DFT results

* Sc₅Ga₂Te (space group Fmmm), neutral Te vacancy (VTe), simulation box of 32 atoms: DFT-r2SCAN mean outward shift of the defect site's first shell of neighbours -0.045 Å, largest shift of a host atom 0.603 Å
* (311) Mn₃Ge surface (space group Pm-3m), thickness t = 6.5 Å: DFT-r2SCAN net magnetic moment 2.82 μB/atom
* ilmenite-type magnesium metagermanate, Co incorporated on the Mg sublattice (CoMg), 1 in every 8 substituted: BLYP net spin moment of the cell 3 μB, largest spin moment on one atom 2.528 μB
* (100) ordered RbCl₀.₈I₀.₂ surface (space group C2/m), thickness t = 20.5 Å: LAK electron affinity 0.78 eV
* La₂Pd₄AgSb₃ (space group C222), Bi incorporated on the Sb sublattice (BiSb) (5-fold site), 1 in every 9 substituted: HISS density of states within about 0.4 eV of the Fermi level 0.270 states/eV per atom
* (100) Ba₂O surface (space group P4/nmm), thickness t = 10.1 Å: DFT-r2SCAN work function 2.13 eV
* Sr2PtNSb (space group P4/mmm), Y substituting for Sr, 1 in 12: DFT-HSE06 density of states within about 0.4 eV of the Fermi level 0.241 states/eV per atom
* ZrMoHfTaC2N2 (space group C2/m): PET-MAD-S 1.6 (machine-learned potential) formation energy -1.10 eV/atom
* In₄Ga₂Te₃Se₃ (space group P3m1), Bi incorporated on the Te sublattice (BiTe) (site 3 of 3), 1 in every 9 substituted: r2SCAN+D3(BJ) lattice constant a 4.067 Å, lattice constant c 25.80 Å, mean distance from the doped site to its 3 nearest neighbours 2.887 Å, change in volume per atom -0.170 %
* Ga₂BAs₂Sb (space group Imm2): BLYP calculated smallest direct gap 0.780 eV
* (010) Au₄Sn₂Bi₃ surface (space group C2/m), thickness t = 8.4 Å: DFT-HSE06 (remark: doubtful: it includes the strain energy of another functional's geometry) surface energy 0.41 J/m2
* Y2CoAuC (space group Cmmm): DFT-r2SCAN calculated band gap 0.00 eV
* (001) Hf₂IrPd surface (space group Cmcm), thickness t = 8.6 Å: DFT-HSE06 calculated band gap 0.00 eV
* K₃Ag₂AuAs₂ (space group C2/m): DFT-r2SCAN mean electron effective mass 0.26 m_e
* GdPd₂Ge₂ (space group Fmmm): HISS volume 18.3 Å³/atom
* CrMn₃Te₈ (space group R-3m), free-standing 2D crystal, layer number N = 1: DFT-HSE06 net magnetic moment 0.97 μB/atom
* Zr₂CuS₄ (space group I4₁/amd), neutral Cu vacancy (VCu), simulation box of 28 atoms: DFT-PBEsol density of states within about 0.4 eV of the Fermi level 0.345 states/eV per atom
* NiAs-type aluminum phosphide, As incorporated on the Al sublattice (AsAl), 1 in every 18 substituted: SevenNet-l3i5 (machine-learned potential) substitution energy 1.55 eV
* yttrium monoxide (space group R-3m): DFT-PBEsol formation energy -2.98 eV/atom
* FeBi₂O₆ (space group P4₂/mnm), As incorporated on the Bi sublattice (AsBi), 1 in every 8 substituted: DFT-HSE06 density of states within about 0.4 eV of the Fermi level 0.066 states/eV per atom, spin polarisation near the Fermi level -29.96 %, net spin moment of the cell 16.86 μB, largest spin moment on one atom 4.094 μB
* Zn₆TeS₅ (space group P31m): Stillinger-Weber (force field) shear modulus (Hill average) 28.75 GPa, Young's modulus (Hill average) 76.64 GPa, highest zone-centre vibration of the computed cell 458.6 cm⁻¹, energy of mixing from ZnTe and ZnS in the P63mc structure 26.83 meV/atom, Poisson's ratio (Hill average) 0.333, longitudinal speed of sound in a polycrystal 5.103 km/s
* (001) PtSbSe surface (space group P2₁3), thickness t = 12.7 Å: rev-vdW-DF2 calculated band gap 0.00 eV
* w-boron nitride: DFT (LDA) calculated widest gap near the Fermi level 4.919 eV, calculated gap between filled and empty levels 4.919 eV; vs experiment: BN (h-BN, P63/mmc): band gap = 5.9 eV (approximate)
* K₃NbO₂S₂ (space group Fmm2): DFT-PBEsol elastic Debye temperature 212.5 K
* ordered Sn₀.₂Ge₀.₄Si₀.₄ (space group C2/m): DFT-PBEsol volume 23.7 Å³/atom
* michenerite (PdBiTe), neutral H interstitial (Hᵢ), simulation box of 24 atoms: rev-vdW-DF2 density of states within about 0.4 eV of the Fermi level 0.435 states/eV per atom
* Ca₂Mg₂CuP₃ (space group P6₃/mmc), neutral P vacancy (VP) (7-fold site), 48-atom simulation cell, with respect to the elemental phases: DFT-r2SCAN formation energy 4.16 eV
* (100) HfTiCu₃ surface (space group P4/nmm), thickness t = 4.8 Å: DFT-r2SCAN density of states within about 0.2 eV of the Fermi level 0.974 states/eV per atom
* Ti5Ga2Sn (space group Fmmm), In substituting for Sn, 1 in 4: AM05 (remark: doubtful: it includes the strain energy of another functional's geometry) substitution energy 0.94 eV
* (110) ordered MgIn₀.₇₅Ga₀.₂₅ surface (space group P4/mmm), thickness t = 11.3 Å: DFT-PBEsol work function 3.98 eV
* (110) MoPd₂Ge₃ surface (space group Pmc2₁), thickness t = 10.0 Å: r2SCAN+SOC (remark: doubtful: it includes the strain energy of another functional's geometry) surface energy 1.55 J/m2
* (11-20) CoCuO₃ surface (space group R-3), thickness t = 7.2 Å: DFT-HSE06 (remark: doubtful) ionization energy 6.94 eV